First-principles data

Rb2SnBr3Cl3 (Fmm2) by PET-OMat-S (machine-learned potential) (remark: doubtful: the cell and its end members may not have kept one structure) -> energy of mixing from Rb2SnCl6 and Rb2SnBr6 in the Fm-3m structure 3.532 meV/atom